First-principles data

| compound | symmetry | functional | result |
|---|---|---|---|
| As4 Be1 Cu1 Ge2 | I-42m | PBEsol+D3(BJ) | DOS within ~0.2 eV of EF 0.380 states/eV per atom |
| Te1 Zr1 | P4/nmm | r2SCAN meta-GGA | bulk modulus K 41 GPa |